Simulation summary

crystal & space group & system & theory & surface energy γ [J/m²] \\
\hline
Pt1 Sr1 Zn1 (010) & Pnma & 8.9 Å film & SevenNet-l3i5 (machine-learned potential) & 0.59 \\
Ba4P2O & Cmce & (110) surface, 13.0 Å film & DFT-HSE06 & 0.55 \\